Calculated properties

- orthorhombic TaNb₃Ir₅ [Imm2, No. 44]: TM (remark: doubtful: it includes the strain energy of another functional's geometry) ΔHf -0.5 eV per atom